First-principles data

Crystal	Space group	System	Functional	Result
monoclinic Ti5ScN6	C2/m, No. 12	at 2 gigapascals	PET-MAD-S 1.6 (machine-learned potential)	cell volume per atom 9.7 Å³/atom
orthorhombic Zn2Mg2S3Se	Cmm2, No. 35	-	MACE-MPA-0 (machine-learned potential)	isotropic shear modulus μ (Hill approximation) 23.72 GPa; E_Hill 62.81 GPa; Poisson's ratio (Voigt–Reuss–Hill average) 0.324; isotropic aggregate V_P 5.291 km/s; S-wave velocity of the polycrystalline material 2.699 km/s; Debye temperature from elastic constants 318.4 K